formula & space group & method & static dielectric constant & lab value \\
\hline
TiO2 & Pnma & GGA-PBE & 14.5 & TiO2 (rutile, P42/mnm): static permittivity = 100 (298 K) \\